First-principles data

When MgSi10C10 in P3m1, No. 156 is calculated with hybrid DFT (HSE06), the net spin moment is 0.00 Bohr magnetons per atom. We ran DFT (r2SCAN) on Nb2MoTc2 in P4mm, No. 99 and found that its r2SCAN square-wire resistivity ρ (w = 8 nm, T = 300 K) is 21.2 μΩ-cm. We ran DFT (r2SCAN) on Li4ZrGa6Al9 in R-3m, No. 166 and found that its width of the energy window where the principal components of Re ε differ in sign is 0.00 eV, its CIELAB chroma C*ab is 1, its L* colour parameter is 89, its CIELAB red–green component is 1, its b* component in CIE L*a*b* color space is 0.0 and its lowest plasma energy Ep over electric-field directions is 4.98 eV. When Ca3Bi2Te6 in R-3m, No. 166 is calculated with AMSET without the carriers' screening of phonons (r2SCAN's bands fitted to HSE06's, with spin-orbit coupling), the hole mobility at 600 K (AMSET) is 14 cm² V⁻¹ s⁻¹, the AMSET thermopower at 600 K for 10¹⁹ cm⁻³ hole doping is 224 μV K⁻¹, the AMSET hole mobility along the second-best axis at 600 K is 20 cm² V⁻¹ s⁻¹, the 1/τ_POP (holes, pure crystal, 600 K) is 220.7 per ps, the relative contribution of polar optical phonons to hole scattering in the pure crystal at 600 K is 91 % and the hole conductivity σp from AMSET (10¹⁹ holes/cm³, 600 K) is 20 S/cm. When Sr2PH in P21/c, No. 14 is calculated with r2SCAN+rVV10, the average volume per atom is 24.5 Å3/atom. We ran DFT (r2SCAN) on Ta2NbB2 in Cmmm and found that its average volume per atom is 12.7 Å3/atom. We ran Boltzmann equation in PET-MAD, on a structure that the potential relaxed and DFT didn't on BaIn2Te4 in I422, No. 97 (temperature: 300) and found that its wave-like tunneling fraction of κL at 300 K from the Boltzmann transport equation with a machine learning potential is 5.53 %, its 4ph share of the total scattering rate of heat-carrying phonons at 300 K (phonon BTE with an ML potential) is 13.4 %, its phonon MFP at 50% of cumulative κL at 300 K from the Boltzmann transport equation with an MLIP is 16.6 nm, its κ_lat (a axis, 300 K, MLIP-BTE) is 0.77 W/(m K), its phononic thermal conductivity κph parallel to the crystallographic b axis at 300 K from the BTE with a machine learning potential (MLP) is 0.77 W/(m K) and its c-axis κ_lat at 300 K from Boltzmann transport with a machine-learned force field is 1.98 W/(m K). When Sr3Co4Ge4 in I-43m is calculated with DFT (r2SCAN), the density is 6.22 g cm⁻³, the cohesive energy Ec is 3.96 eV per atom and the DOS at EF is 0.269 per eV per atom.